MgAgPdAu (space group Pmmm) was studied in r2SCAN, where its atomic volume equals 16 Å³ per atom. Within rev-vdW-DF2, 1T-hafnium diselenide (uniaxial strain ∥ [11-20]: -1%) is found to have an atomic volume of 25 Å³ per atom. Within HSE06, MgRh2O6 (space group P-31m) is found to have an atomic volume of 10 Å³ per atom. ordered W0.25Mo0.75Se2 (space group #187) (uniaxial strain ∥ [11-20]: -1.5%) was studied in r²SCAN+rVV10, where its atomic volume equals 20 Å³ per atom. Within HSEsol, MoPt5 (space group Cmmm) is found to have an atomic volume of 15 Å³ per atom. Within r²SCANh, antiperovskite Li3SeH is found to have an atomic volume of 12 Å³ per atom. the silver magnesium gallium oxide AgMg2GaO4 (space group #121) was studied in MACE-MPA-0 (machine-learned potential), where its atomic volume equals 13 Å³ per atom. ordered Mg0.75Cd0.25Te0.25S0.75 (space group #160) (uniaxial strain ∥ [11-20]: +0.5%) was studied in r2SCAN, where its atomic volume equals 26 Å³ per atom. Within PBEsol, the sodium beryllium arsenide NaBe4As3 (space group #123) is found to have an atomic volume of 16 Å³ per atom. Cs2CaI3Cl (space group Immm) was studied in r²SCAN+D3(BJ), where its atomic volume equals 45 Å³ per atom. ordered In0.25Ga0.25Al0.5P (space group #111) (uniaxial strain ∥ [001]: +2.4%) was studied in TM, where its atomic volume equals 21 Å³ per atom. Within LDA, intermetallic CoPd2Ni (space group #123) is found to have an atomic volume of 12 Å³ per atom. Within PBEsol, the lanthanum iridium arsenide LaIrAs (space group #109) ((100) plane strained biaxially by +2%) is found to have an atomic volume of 22 Å³ per atom. Within LAK, AlSiCN (space group #156) (under 2 GPa pressure) is found to have an atomic volume of 10 Å³ per atom. Within r²SCAN-L, BeMgCd2Te2Se2 (space group #35) is found to have an atomic volume of 28 Å³ per atom. SrB2C2 (space group #127) was studied in MACE-MPA-0 (machine-learned potential), where its atomic volume equals 12 Å³ per atom. TiVPd2Si4 (space group P4/mmm) was studied in PET-MAD-S 1.6 (machine-learned potential), where its atomic volume equals 13 Å³ per atom. Within TM, intermetallic ScPt7 (space group #225) is found to have an atomic volume of 15 Å³ per atom. the hafnium ruthenium phosphide HfRu2P2 (space group #139) was studied in WC, where its atomic volume equals 14 Å³ per atom. vanadium aluminum carbide MAX phase (space group #194) (uniaxial strain ∥ [11-20]: -3%) was studied in LDA, where its atomic volume equals 11 Å³ per atom. intermetallic Ti2NbCo6Ga3 (space group #71) was studied in r2SCAN, where its atomic volume equals 12 Å³ per atom. Within PBEsol, intermetallic LaLuScCd3 (space group #139) is found to have an atomic volume of 24 Å³ per atom. Within PBEsol, MgLuCu2 (space group Fm-3m) is found to have an atomic volume of 17 Å³ per atom. K3H2F (space group #71) (under 1.5 GPa pressure) was studied in PBEsol, where its atomic volume equals 19 Å³ per atom.